Simulation summary

Task: estimate the DFT-PBE result for SrPbTi2O6 [Fm-3m].
Answer: bulk modulus 171 GPa

Q: What does PET-MAD-S 1.6 (machine-learned potential) give for BaSrF4 [Pmn21]?
A: The bulk modulus is 60 GPa.

Q: What does DFT-r2SCAN give for fcc gold?
A: The bulk modulus is 154 GPa.
Experimentally, it has a bulk modulus of 180 GPa (fcc).

Q: What does SevenNet-l3i5+D3(BJ) (machine-learned potential) give for InGa2AlSb4 [Cm]?
A: The bulk modulus is 43 GPa.

Q: What does MACE-MPA-0 (machine-learned potential) give for Mg8ZnCdO10 [C2/m]?
A: The bulk modulus is 147 GPa.

Task: estimate the SevenNet-l3i5+D3(BJ) (machine-learned potential) result for Al5GaN6 [P31m].
Answer: bulk modulus 200 GPa

Task: estimate the MACE-MPA-0 (machine-learned potential) result for PtNiGeSi [Pmn2_1].
Answer: bulk modulus 150 GPa

Q: What does MACE-MPA-0 (machine-learned potential) give for L10 PdNi [P4/mmm]?
A: The bulk modulus is 175 GPa.

Task: estimate the DFT-PBEsol result for Ca6As3Br2Cl [P31m].
Answer: bulk modulus 35 GPa

Task: estimate the DFT-PBEsol result for Cd3HgSTeSe2 [Cm].
Answer: bulk modulus 50 GPa

Task: estimate the rev-vdW-DF2 result for BiSbSe3 [R3m].
Answer: bulk modulus 37 GPa

Q: What does EAM (force field) give for AgW3 [Fm-3m] (remark: doubtful: the cell is unstable against strain in DFT)?
A: The bulk modulus is 283 GPa.

Q: What does PET-OMAD-S+D3(BJ) (machine-learned potential) give for Sn4S6TeSe [Pm]?
A: The bulk modulus is 38 GPa.

Q: What does PET-OMat-S (machine-learned potential) give for CoNi2Cu2 [I4/mmm]?
A: The bulk modulus is 177 GPa.

Q: What does MACE-MPA-0 (machine-learned potential) give for Cd2MgZn3O6 [P1]?
A: The bulk modulus is 105 GPa.

Q: What does DFT-PBE give for InGaAlAs3 [P3m1]?
A: The bulk modulus is 56 GPa.

Task: estimate the DFT (LDA) result for ZrTiCl8 [P2].
Answer: bulk modulus 19 GPa

Q: What does PET-OMat-S (machine-learned potential) give for In3Al2As2Sb3 [Imm2]?
A: The bulk modulus is 46 GPa.

Q: What does DFT-PBE give for Mg3ZnSe4 [Pm-3m]?
A: The bulk modulus is 63 GPa.

Task: estimate the SevenNet-l3i5 (machine-learned potential) result for Ca4Zr4S11O [P1].
Answer: bulk modulus 64 GPa

Task: estimate the PBE+D3(BJ) result for CdHgI4 [P-4m2].
Answer: bulk modulus 14 GPa

Q: What does MACE-MPA-0 (machine-learned potential) give for LaSi2NbO8 [I-4m2]?
A: The bulk modulus is 162 GPa.

Q: What does MACE-MPA-0 (machine-learned potential) give for BaNaCuO2 [C2/c]?
A: The bulk modulus is 46 GPa.

Q: What does PET-OMAD-S (machine-learned potential) give for Cs2Zn2Cl3Br3 [P-6m2]?
A: The bulk modulus is 16 GPa.

Q: What does PET-OMAD-S (machine-learned potential) give for WGeSi [I4mm]?
A: The bulk modulus is 200 GPa.

Task: estimate the PET-OMat-S (machine-learned potential) result for Rb4MoSe2S2 [Cmm2].
Answer: bulk modulus 11 GPa

Q: What does MACE-MPA-0 (machine-learned potential) give for TiRuO4 [I4_1md]?
A: The bulk modulus is 219 GPa.

Q: What does PET-OMat-S (machine-learned potential) give for Sn3CSi12 [P3m1]?
A: The bulk modulus is 78 GPa.

Q: What does PET-OMat-S (machine-learned potential) give for In6AsSb5 [Cm]?
A: The bulk modulus is 40 GPa.

Task: estimate the DFT-PBE result for rubidium aluminate [Pna2_1].
Answer: bulk modulus 62 GPa

Q: What does MACE-MPA-0 (machine-learned potential) give for TaNbC2 [P-6m2]?
A: The bulk modulus is 335 GPa.

Task: estimate the DFT-PBEsol result for In5AlP6 [Pmm2].
Answer: bulk modulus 70 GPa